Ta2BP, (11-20)-oriented slab, film thickness ~8 Å, plane indexed on the ordered lattice by PBEsol => work function Φ 4.48 eV